Calculated properties

Calculations on CGa4Cl6O (R3m) with HSE06+D3(BJ) yield a lowest zone-centre optic mode frequency (negative when imaginary) of -61.87 cm-1.

Calculations on W3Fe5 (P4/mmm, no. 123) with GGA-PBEsol yield a lowest zone-centre optic mode frequency (negative when imaginary) of 81.99 cm-1.